CaSe3TeZn3 (space group R3m, #160) by AM05 -> directionally averaged hole effective mass (harmonic mean) 0.266 m_e
AsBaLi (space group P63/mmc, #194) by WC -> formation energy per atom -1.00 eV/atom